Calculated properties

Crystal	Space group	Theory	Result
WPt2Ag	P4/mmm	r2SCAN	unscreened Drude plasma frequency ħω_p 5.85 eV; lowest principal unscreened plasma frequency 5.78 eV; plasmonic quality factor −ε$_1$/ε$_2$ at 633 nm 0.31; solar absorptance α$_s$ (opaque) 34 %; visible transmittance T$_{vis}$ at a film thickness of 10 nm 20 %; spectral width of the hyperbolic regime 0.00 eV
Ba$_2$Co$_9$O$_{14}$	No. 148	r2SCAN+U	shear elastic modulus 55.4 GPa; modulus of elasticity in tension 149 GPa; lateral contraction ratio ν 0.34; ρ$_{calc}$ 6.28 g cm⁻³; bulk modulus of elasticity 157 GPa; A^U 3.0
CrTa$_3$	No. 123	r2SCAN	elastic constant C$_{11}$ 281 GPa; elastic constant C$_{12}$ 161 GPa; elastic constant C$_{13}$ 163 GPa; elastic constant C$_{33}$ 273 GPa; elastic constant C$_{44}$ 60.8 GPa; elastic constant C$_{66}$ 60.0 GPa
GaInMg	No. 216	r2SCAN	reflection dip wavelength λ$_{dip}$ 420 nm; reflectance at the dip 67 %
Mg2TeSe	P4/mmm	r2SCAN with spin–orbit coupling	depth of the split-off band below the valence-band maximum 0.66 eV; spin splitting ΔE$_{VB}$ 0.00 meV; k-linear spin-splitting coefficient of the valence band 0.00 eV Å; spin splitting of the conduction band 0.00 meV; conduction-band spin-splitting constant α 0.00 eV Å
SmCoC2	Amm2, no. 38	r2SCAN	Fermi-level DOS projected onto Sm 5d orbitals (per eV per Sm atom) 0.26; Fermi-level DOS projected onto Co 3d orbitals (per eV per Co atom) 0.74; Fermi-level DOS projected onto C 2p orbitals (per eV per C atom) 0.12
BaCClNS	No. 11	r2SCAN	magnitude of e²qQ/h at the S site 36.1 MHz; frequency of the uppermost S NQR line 18.0 MHz; EFG V$_{zz}$ (Cl) 0.99 ×10²¹ V/m²; asymmetry parameter of the electric field gradient at Cl 0.43; magnitude of e²qQ/h at the Cl site 1.96 MHz; frequency of the uppermost Cl NQR line 1.01 MHz
Co$_4$Ti$_2$Zr$_3$	No. 12	r2SCAN	resistivity × MFP, worst axis 27.7 ×10⁻¹⁶ Ω m²
AgPdS$_4$Sn	No. 74	r2SCAN	Bader volume averaged over Ag sites 22.0 Å³; Bader volume averaged over Pd sites 15.0 Å³; Bader volume averaged over Sn sites 15.0 Å³; Bader volume averaged over S sites 23.4 Å³
HgI$_6$MnNa$_2$	No. 146	r2SCAN+U+rVV10	Hg 5d orbital occupancy per atom 10; VBM-referenced center of mass of the occupied Hg 5d partial DOS -5.96 eV; Mn 3d orbital occupancy per atom 5.3; VBM-referenced center of mass of the occupied Mn 3d partial DOS -3.66 eV; I 5p orbital occupancy per atom 5.6; VBM-referenced center of mass of the occupied I 5p partial DOS -1.41 eV
F$_4$MgO$_8$V$_4$	No. 1	r2SCAN+U	shear elastic modulus 39.2 GPa; modulus of elasticity in tension 95.3 GPa; lateral contraction ratio ν 0.21; ρ$_{calc}$ 3.40 g cm⁻³; bulk modulus of elasticity 49.7 GPa; A^U 0.80
RhPt6Cu5	Immm	r2SCAN	distance between the nearest platinum and copper atoms 2.64 Å; distance between the nearest rhodium and platinum atoms 2.69 Å
Ca$_2$O$_6$PtSn	No. 14	r2SCAN	r2SCAN E$_g$ w/o SOC 1.62 eV
Ho2CF2	P-3m1	r2SCAN	hole effective mass m$_h$* in the (001) plane 1.6 m0; m*$_h$,∥c 16 m0
CaCuO$_{12}$P$_3$Ti	No. 161	r2SCAN	B/G 2.19; compressional wave velocity 8.14 km s⁻¹; transverse speed of sound 4.34 km s⁻¹; mean sound speed 4.85 km s⁻¹; Debye characteristic temperature 621 K; κ$_{ph}$,min 1.7 W/mK
CaNi	No. 63	r2SCAN	Bader volume averaged over Ca sites 15.8 Å³; Bader volume averaged over Ni sites 27.9 Å³
Ta$_2$Te$_3$	No. 12	r2SCAN+rVV10	elastic constant C$_{44}$ 55.4 GPa; elastic constant C$_{55}$ 6.8 GPa; elastic constant C$_{66}$ 14.8 GPa; elastic constant C$_{15}$ 0.5 GPa; elastic constant C$_{25}$ 3.0 GPa; elastic constant C$_{35}$ 5.6 GPa
Cl$_8$K$_2$Pb$_3$	No. 12	HSE06	calculated band gap 4.35 eV
Fe$_3$Ni$_4$Pt	No. 51	r2SCAN	density of states at the Fermi level with spin-orbit coupling 0.53 per eV per atom; cohesive energy E$_c$ including the spin-orbit interaction 4.79 eV atom⁻¹
CeCo9Si4	I4/mcm, no. 140	r2SCAN	plasma frequency 1.96 eV; rms band velocity at the Fermi level 2.26 ×10⁵ m/s; ρ·λ 32.6 ×10⁻¹⁶ Ω m²; lowest plasma frequency ω$_p$ 1.87 eV; maximum plasma frequency 2.13 eV; ρλ along the most favorable axis 28.8 ×10⁻¹⁶ Ω m²
Ca$_2$Ir$_2$Si	No. 15	r2SCAN	bulk modulus B 106 GPa
B$_9$CsH$_{14}$	No. 2	r2SCAN	Bader volume averaged over Cs sites 39.4 Å³; Bader volume averaged over B sites 5.9 Å³; Bader volume averaged over H sites 10.5 Å³
S$_6$UZr$_2$	No. 162	r2SCAN+rVV10	splitting between the top valence band and the next same-spin band 0.63 eV
LaSiTe$_3$	No. 14	r2SCAN+rVV10	bulk modulus B 39 GPa